Simulation summary

Formula & Theory & Shortest adsorbate-to-substrate C–Ir bond distance [angstrom] & Length of the C–C bond in the adsorbed state [angstrom] & max. C-H bond length (adsorbate) [angstrom] \\
\hline
CHCHC adsorbed on the Ir (111) facet & rev-vdW-DF2 & 1.98 & 1.44 & 1.10 \\